Simulation summary

At the r²SCAN level, a neutral Zn vacancy in CdZn4Te5 in I-4 shows a change in net magnetic moment per vacancy of 0.00 Bohr magnetons.